Calculated properties

- two H sitting in one O vacancy of amorphous In-Ga oxide having In:Ga = 1:5, averaged over sites: r2SCAN + transition-state theory (remark: a learned potential made the glass; not checked against measurements) log₁₀(k/s⁻¹), 2 M–H → H2 via the lowest barrier, charge state 0, 100 °C -4.7, log₁₀(k/s⁻¹), 2 M–H → H2 via the lowest barrier, charge state 0, 250 °C 0.5, log₁₀(k/s⁻¹), 2 M–H → H2 via the lowest barrier, charge state 0, 400 °C 3.4